Calculated properties

| crystal | symmetry | system | theory | remark | result | measured |
|---|---|---|---|---|---|---|
| ScTaO4 | P-4m2, no. 115 | - | r²SCAN | - | orientationally averaged effective hole mass (harmonic average) 1.287 m_0 | - |
| Lu2Ge2O5 | P-3m1 | at 2 GPa | r²SCAN | - | orientationally averaged effective hole mass (harmonic average) 1.526 m_0 | - |
| SrCaTi2O6 | I-42m, no. 121 | (001) biaxial strain, ε_∥ = -3.6%, ε_⊥ = 0 | GGA-PBEsol | - | orientationally averaged effective hole mass (harmonic average) 0.832 m_0; E_strained − E_unstrained 40.28 meV per atom; mean in-plane normal stress in the tension-positive convention -17.06 GPa | - |
| Mg4ZrSiO8 | C2/m | - | r²SCAN | doubtful | orientationally averaged effective hole mass (harmonic average) 3.264 m_0 | - |
| CdZnTe2 | Cm, no. 8 | (001) biaxial strain, ε_∥ = +3%, ε_⊥ = 0 | GGA-PBEsol | - | orientationally averaged effective hole mass (harmonic average) 0.183 m_0; E_strained − E_unstrained 15.25 meV per atom; mean in-plane normal stress in the tension-positive convention 2.609 GPa | - |
| SnZnSSe | P3m1, no. 156 | - | r²SCAN | - | orientationally averaged effective hole mass (harmonic average) 0.576 m_0 | - |
| CuSbC2O6 | R-3 | at 3 GPa | GGA-PBEsol | - | orientationally averaged effective hole mass (harmonic average) 2.331 m_0 | - |
| Ga4AlP5 | R3m, no. 160 | shear strain of +6.75% between the [11-20] and [1-100] directions | LAK | - | orientationally averaged effective hole mass (harmonic average) 0.294 m_0 | - |
| Sc3AlO6 | R3, no. 146 | - | GGA-PBEsol | doubtful | orientationally averaged effective hole mass (harmonic average) 1.287 m_0 | - |
| NbVO5 | Cm | +1.5% biaxial strain in the (001) plane | GGA-PBE | - | orientationally averaged effective hole mass (harmonic average) 2.184 m_0; E_strained − E_unstrained 5.542 meV per atom; mean in-plane normal stress in the tension-positive convention 4.444 GPa | - |
| SnSi4C5 | P3m1 | +4.5% uniaxial strain along [11-20], other dimensions held | GGA-PBEsol | - | orientationally averaged effective hole mass (harmonic average) 0.589 m_0; E_strained − E_unstrained 27.89 meV per atom; σ_uniaxial (tensile > 0) 16.75 GPa | - |
| HfPtS2Se2 | Pm, no. 6 | shear strain of +6.75% between the [010] and [100] directions | GGA-PBE | - | orientationally averaged effective hole mass (harmonic average) 0.545 m_0 | - |
| Y2Sc3AlN6 | Cm, no. 8 | - | rev-vdW-DF2 | - | orientationally averaged effective hole mass (harmonic average) 0.517 m_0 | - |
| La3ScO6 | P3m1, no. 156 | lattice parameters set to La3YO6 values | GGA-PBE | doubtful | orientationally averaged effective hole mass (harmonic average) 4.259 m_0 | - |
| GaAl7As4Sb4 | Cm, no. 8 | (100) plane strained biaxially by -1.5% | MS2 | - | orientationally averaged effective hole mass (harmonic average) 0.263 m_0 | - |
| Ge4SSe3 | Pm, no. 6 | -1% axial strain in the [010] direction | rev-vdW-DF2 | doubtful | orientationally averaged effective hole mass (harmonic average) 0.487 m_0 | - |
| SnMgO2 | - | two-dimensional (2D) nanosheet | GGA-PBE | - | orientationally averaged effective hole mass (harmonic average) 1.522 m_0 | - |
| LiSbS2 | P-3m1, no. 164 | - | rSCAN | - | orientationally averaged effective hole mass (harmonic average) 0.680 m_0 | - |
| Si2GeO6 | C222 | -2% biaxial strain in the (010) plane | GGA-PBEsol | doubtful | orientationally averaged effective hole mass (harmonic average) 2.945 m_0 | - |
| 3C-SiC | F-43m | +1.2% uniaxial strain along [001] | GFN1-xTB (tight binding) | doubtful | orientationally averaged effective hole mass (harmonic average) 0.725 m_0 | unstrained SiC (3C, F-43m): hole mass = 0.45 m_e |
| LaYTaNbO8 | P2, no. 3 | (001) plane strained biaxially by +0.75% | GGA-PBE | - | orientationally averaged effective hole mass (harmonic average) 1.865 m_0; E_strained − E_unstrained 0.981 meV per atom; mean in-plane normal stress in the tension-positive convention 1.563 GPa | - |
| Sn2SeTe | Pmn21, no. 31 | - | DFT-LDA | - | orientationally averaged effective hole mass (harmonic average) 0.202 m_0 | - |
| Cd6S5Te | P3m1, no. 156 | - | LAK | - | orientationally averaged effective hole mass (harmonic average) 0.334 m_0 | - |
| KSrHfBiO6 | F-43m, no. 216 | (111) plane strained biaxially by +1.5% | BLYP | doubtful | orientationally averaged effective hole mass (harmonic average) 1.481 m_0 | - |